{"compound": "intermetallic Hf2Au", "space_group": "I4/mmm", "method": "DFT (PBEsol)", "basal-plane resistivity scaling figure of merit (ρ0λ) [10⁻¹⁶ Ω m²]": 18.86, "c-axis resistivity–mean free path product [10⁻¹⁶ Ω m²]": 21.75}
{"compound": "TaNbB2 (tantalum niobium boride)", "space_group": "P-6m2", "method": "DFT (PBEsol)", "basal-plane resistivity scaling figure of merit (ρ0λ) [10⁻¹⁶ Ω m²]": 55.12, "c-axis resistivity–mean free path product [10⁻¹⁶ Ω m²]": 24.61}